DFT results

We ran GGA-PBEsol on Pd4Ag [R-3m] (-2% uniaxial strain along [11-20]) and found that its strain energy is 3.442 meV per atom and its uniaxial tensile stress (negative in compression) is -3.964 GPa.
We ran WC on MgGeN₂ [R-3m, no. 166] (under uniaxial strain of +0.5% in the [1-100] direction) and found that its strain energy is 0.306 meV per atom and its uniaxial tensile stress (negative in compression) is 1.970 GPa.
We ran r²SCAN on Hg2Zn3S2Te3 [R3m] (-3% uniaxial strain along [1-100]) and found that its strain energy is 4.076 meV per atom and its uniaxial tensile stress (negative in compression) is -1.557 GPa.
When SnHg₃Se₄ [I-42m, no. 121] (under uniaxial strain of +1% in the [100] direction) is calculated with r²SCAN, the strain energy is 0.093 meV per atom and the uniaxial tensile stress (negative in compression) is 0.113 GPa.
When CH₃Cl₃Sn [Pnma, no. 62] ([001]–[010] shear strain: +2.4%) is calculated with rVV10, the strain energy is 0.174 meV per atom and the tangential stress is 0.126 GPa.
When Ba₂Cu₂AsSbF₂ [P4mm, no. 99] (under biaxial strain of -1.2% in the (001) plane) is calculated with GGA-PBEsol (remark: doubtful), the strain energy is 1.462 meV per atom.
We ran SevenNet-l3i5 (machine-learned potential) on Ga₂S₂Te [I4₁md, no. 109] (under uniaxial strain of +1% in the [100] direction) and found that its strain energy is 0.335 meV per atom and its uniaxial tensile stress (negative in compression) is 0.394 GPa.
We ran rigid-ion Morse (force field) on inverse spinel Mg₂TiO₄ [Imma, no. 74] (under biaxial strain of +1.5% in the (010) plane) and found that its strain energy is 4.386 meV per atom and its ⟨σ_∥⟩ (tension positive) is 4.173 GPa.
We ran r²SCAN on BaPbAl4S8 [P422] (+3% biaxial strain in the (100) plane) and found that its strain energy is 11.80 meV per atom and its ⟨σ_∥⟩ (tension positive) is 2.519 GPa.
We ran PET-OMat-S (machine-learned potential) on Ti₅In₄Ga [P4/mmm, no. 123] (under uniaxial strain of +1.5% in the [110] direction) and found that its strain energy is 1.285 meV per atom and its uniaxial tensile stress (negative in compression) is 1.482 GPa.
When Y2Ni6AlTl3 [C2/m] (+3% biaxial strain in the (100) plane, other dimensions held) is calculated with PET-OMat-S (machine-learned potential), the strain energy is 20.09 meV per atom and the ⟨σ_∥⟩ (tension positive) is 5.598 GPa.
We ran r²SCAN on Li₄UO₅ [I4/m, no. 87] (under biaxial strain of +1.5% in the (001) plane) and found that its strain energy is 2.083 meV per atom and its ⟨σ_∥⟩ (tension positive) is 2.141 GPa.
When NiAu₈ [I4/mmm, no. 139] (uniaxial strain ∥ [100]: +2%, transverse dimensions constant) is calculated with PET-OMat-S (machine-learned potential), the strain energy is 3.041 meV per atom and the uniaxial tensile stress (negative in compression) is 2.703 GPa.
When Co₂B [I4/mcm, no. 140] (under biaxial strain of +2.4% in the (001) plane) is calculated with PET-OMat-S (machine-learned potential), the strain energy is 12.94 meV per atom and the ⟨σ_∥⟩ (tension positive) is 9.607 GPa.
When BaPbSn₂O₆ [Amm2, no. 38] (under biaxial strain of -1% in the (001) plane) is calculated with GGA-PBEsol, the strain energy is 2.287 meV per atom and the ⟨σ_∥⟩ (tension positive) is -2.451 GPa.
When GeSb₂Te₄ [R3m, no. 160] (under uniaxial strain of +2.4% in the [11-20] direction) is calculated with rev-vdW-DF2, the strain energy is 2.875 meV per atom and the uniaxial tensile stress (negative in compression) is 1.213 GPa.
We ran GGA-PBEsol on Ag₆SnSO₈ [I4₁/amd, no. 141] (under biaxial strain of +2% in the (110) plane) and found that its strain energy is 2.548 meV per atom and its ⟨σ_∥⟩ (tension positive) is 1.567 GPa.
We ran rev-vdW-DF2 on beta-V2O5 [P21/m] (-1% biaxial strain in the (001) plane) and found that its strain energy is 2.084 meV per atom and its ⟨σ_∥⟩ (tension positive) is -2.687 GPa.
When GeO₂ [C2/m, no. 12] (under uniaxial strain of +0.5% in the [001] direction) is calculated with GGA-PBEsol, the strain energy is 0.039 meV per atom and the uniaxial tensile stress (negative in compression) is 0.118 GPa.
We ran CHGNet 0.3.0 (machine-learned potential) on HfTiSiGe [P21/m] (+2.4% biaxial strain in the (001) plane, other dimensions held) and found that its strain energy is 14.80 meV per atom and its ⟨σ_∥⟩ (tension positive) is 5.587 GPa.
When Ti2V2CN3 [Cmmm] (+2.4% uniaxial strain along [001]) is calculated with GFN1-xTB (tight binding), the strain energy is 3.690 meV per atom and the uniaxial tensile stress (negative in compression) is 6.072 GPa.
We ran PET-OMAD-S (machine-learned potential) on IrO₂ [P4₂/mnm, no. 136] ([100]–[001] shear strain: +1.12%) and found that its strain energy is 0.482 meV per atom and its tangential stress is 1.294 GPa.
We ran GFN1-xTB (tight binding) on Rh [Fm-3m, no. 225] (under uniaxial strain of +2% in the [110] direction) and found that its strain energy is 4.052 meV per atom and its uniaxial tensile stress (negative in compression) is 3.606 GPa.
We ran PET-MAD-S 1.6 (machine-learned potential) on kyanite (Al₂SiO₅) [P-1, no. 2] (under biaxial strain of +1% in the (001) plane) (remark: doubtful: a label or description may not fit the structure that was computed) and found that its strain energy is 2.121 meV per atom and its ⟨σ_∥⟩ (tension positive) is 3.612 GPa.
We ran r²SCAN on BaBiSe₂F [P4/nmm, no. 129] (under uniaxial strain of +1% in the [110] direction) and found that its strain energy is 0.638 meV per atom and its uniaxial tensile stress (negative in compression) is 0.816 GPa.
We ran PET-MAD-S 1.6 (machine-learned potential) on HfTiGe₂O₈ [I-4, no. 82] (under biaxial strain of -0.8% in the (001) plane) and found that its strain energy is 2.022 meV per atom and its ⟨σ_∥⟩ (tension positive) is -4.131 GPa.
We ran r²SCAN on KTaO3 [Pm-3m] (+1% biaxial strain in the (110) plane) and found that its strain energy is 3.053 meV per atom and its ⟨σ_∥⟩ (tension positive) is 4.069 GPa.
We ran WC on CuAu-ordered Ga₂PAs ((001) plane strained biaxially by +2%, remaining dimensions unchanged) and found that its strain energy is 9.267 meV per atom and its ⟨σ_∥⟩ (tension positive) is 3.261 GPa.
We ran PET-MAD-S 1.6 (machine-learned potential) on LiYTi₂O₆ [R3, no. 146] (under uniaxial strain of -0.5% in the [11-20] direction) and found that its strain energy is 0.107 meV per atom and its uniaxial tensile stress (negative in compression) is -0.796 GPa.
When In₅AlN₃As₃ [P3m1, no. 156] ([0001]–[11-20] shear strain: +1.5%) is calculated with PET-OMat-S (machine-learned potential), the strain energy is 0.251 meV per atom and the tangential stress is 0.304 GPa.
We ran GGA-PBEsol on Sn3GeSe4 [R3m] (+0.5% uniaxial strain along [0001]) and found that its strain energy is 0.054 meV per atom and its uniaxial tensile stress (negative in compression) is 0.155 GPa.
We ran PET-OMat-S (machine-learned potential) on Sc₂TiZnN [P4/mmm, no. 123] (under uniaxial strain of -4.5% in the [001] direction) and found that its strain energy is 23.57 meV per atom and its uniaxial tensile stress (negative in compression) is -10.36 GPa.